Formula	Space group	System	Theory	Remark	Formation enthalpy [eV]
Ga$_3$V$_3$N$_8$	Pm	neutral N vacancy defect (Va$_{N}$) (site 5 of 8), 28-atom supercell, elemental reference states	DFT-PBEsol	-	2.19
TaTi3Si4	Pmmm	neutral Ti-on-Ta antisite, 32-atom cell, from the pure elements	DFT-PBE	doubtful: it includes the strain energy of another functional's geometry	-0.68
TiSiC$_2$	R3m	neutral C interstitial (C$_{i}$), 28-atom supercell, elemental reference states	LAK	doubtful: it includes the strain energy of another functional's geometry	3.13
HfSiC$_2$	P3m1	neutral Hf vacancy defect (Vac$_{Hf}$) (site 1 of 3), 36-atom supercell, elemental reference states	DFT-PBE	doubtful: it includes the strain energy of another functional's geometry	7.16
AlN (aluminum nitride)	-	neutral interstitial Li atom (Li$_{i}$), 48-atom supercell, elemental reference states	DFT-PBEsol	-	3.66
Si$_3$Ge$_2$Sn	Imm2	neutral Si vacancy defect (Vac$_{Si}$) (site 3 of 3), 30-atom supercell, elemental reference states	DFT-r2SCAN	doubtful: it includes the strain energy of another functional's geometry	1.29
Be$_4$TiV	F$\bar{4}$3m	neutral Be vacancy defect (Va$_{Be}$), 24-atom supercell, elemental reference states	PET-OMat-S (machine-learned potential)	-	2.15
ordered Ga$_{0.5}$Al$_{0.5}$As	Cm	neutral Al vacancy defect (Vac$_{Al}$) (site 1 of 3), 36-atom supercell, elemental reference states	DFT-r2SCAN	-	4.33
YSc2InN4	R3m	neutral Sc-on-Y antisite, 32-atom cell, from the pure elements	DFT (LDA)	doubtful: it includes the strain energy of another functional's geometry	-0.05
ordered Sn$_{0.25}$Si$_{0.75}$C	P$\bar{4}$3m	neutral Si on the C site (Si$_{C}$), 64-atom supercell, elemental reference states	DFT (LDA)	-	2.93
L12 YIn$_3$	-	neutral Y vacancy defect (Vac$_{Y}$), indium-rich, 32 atoms/cell	DFT-PBE	doubtful	0.58
In$_2$GaSb$_3$	P3m1	neutral Ga vacancy defect (Vac$_{Ga}$), 24-atom supercell, elemental reference states	SevenNet-0 (machine-learned potential)	-	1.15
ZrTa$_2$C$_3$	P$\bar{3}$m1	neutral Ta vacancy defect (Vac$_{Ta}$), 24-atom supercell, elemental reference states	PET-MAD-S 1.6 (machine-learned potential)	-	5.84
W$_2$MoSi$_6$	C222	neutral Si vacancy defect (Vac$_{Si}$) (next to 3 Mo, 5 Si and 2 W), 36-atom supercell, elemental reference states	DFT-PBE	doubtful: it includes the strain energy of another functional's geometry	0.96
half-Heusler TiCoSb	F-43m	neutral Co vacancy, 24-atom cell, from the pure elements	r2SCAN+rVV10	-	2.16
Hf$_3$Ti$_3$C$_2$N$_4$	Cm	neutral Hf vacancy defect (Vac$_{Hf}$) (next to 3 C and 3 N), 36-atom supercell, elemental reference states	r2SCAN+SOC	doubtful: it includes the strain energy of another functional's geometry	4.64
M'-yttrium tantalate	P2/c	neutral Y vacancy defect (Vac$_{Y}$), 24-atom supercell, elemental reference states	MACE-MPA-0 (machine-learned potential)	-	12.57
CsRbTeBr$_6$	F$\bar{4}$3m	neutral Rb vacancy defect (Vac$_{Rb}$), 36-atom supercell, elemental reference states	DFT-PBE	-	4.31
SrB$_6$ (strontium hexaboride)	Pm$\bar{3}$m	neutral B vacancy defect (Vac$_{B}$), boron-rich, 56 atoms/cell	DFT-r2SCAN	doubtful	4.86
Na$_4$Pd$_3$AuPb$_4$	C222	neutral Pd on the Na site (Pd$_{Na}$), 24-atom supercell, elemental reference states	DFT-PBEsol	-	0.73
NbW$_3$S$_8$	P$\bar{6}$m2	neutral S vacancy defect (Vac$_{S}$) (site 3 of 4), 36-atom supercell, elemental reference states	revPBE	doubtful: it includes the strain energy of another functional's geometry	2.80
SnTe (tin(II) telluride)	R$\bar{3}$m	neutral Te on the Sn site (Te$_{Sn}$), 32-atom supercell at +0.75% equibiaxial strain parallel to (0001), Te-rich growth conditions	DFT-r2SCAN	doubtful: it includes the strain energy of another functional's geometry	0.78
Cu$_3$Sn	P6$_3$/mmc	neutral Sn vacancy defect (Vac$_{Sn}$), copper-rich, 24 atoms/cell	r2SCAN+SOC	doubtful: it includes the strain energy of another functional's geometry	1.66
ScGaAl$_2$O$_6$	R3	neutral O vacancy defect (Vac$_{O}$) (site 1 of 2), 40-atom supercell, elemental reference states	rSCAN	doubtful: it includes the strain energy of another functional's geometry	6.91
Nb6AsP5	C2	neutral As-on-P antisite (site 2 of 3), 36-atom cell, from the pure elements	MACE-MPA-0 (machine-learned potential)	-	0.68
Co$_2$PtPdSi$_4$	Pm	neutral Co vacancy defect (Vac$_{Co}$) (next to 2 Co, 2 Pt and 6 Si), 32-atom supercell, elemental reference states	DFT-r2SCAN	doubtful: it includes the strain energy of another functional's geometry	1.96
ordered Hf$_{0.25}$Zr$_{0.75}$S$_2$	P1	neutral Zr vacancy defect (Vac$_{Zr}$) (site 1 of 3), 24-atom supercell, elemental reference states	SevenNet-0 (machine-learned potential)	-	6.00
GeSi2C2Sn	P3m1	neutral Ge vacancy, 24-atom cell, from the pure elements	MACE-MPA-0 (machine-learned potential)	-	-0.03
Ge$_3$C	P$\bar{4}$m2	neutral C on the Ge site (C$_{Ge}$) (next to 4 Ge), germanium-rich, 32 atoms/cell	MACE-MPA-0 (machine-learned potential)	doubtful: it relaxed to a cell whose proportions differ from the given one's by over 8%	-0.52
InAl$_2$AsSb$_2$	I$\bar{4}$m2	neutral In interstitial (In$_{i}$), 30-atom supercell, elemental reference states	SevenNet-0 (machine-learned potential)	-	1.60
ordered Ge$_{1.5}$Si$_{1.5}$N$_4$	R$\bar{3}$m	neutral Ge vacancy defect (Vac$_{Ge}$) (4-fold site), 28-atom supercell, elemental reference states	PBE+D3(BJ)	doubtful: it includes the strain energy of another functional's geometry	8.26
NbW$_2$MoS$_8$	P$\bar{6}$m2	neutral S on the W site (S$_{W}$), 36-atom supercell, elemental reference states	r2SCAN+rVV10	-	6.41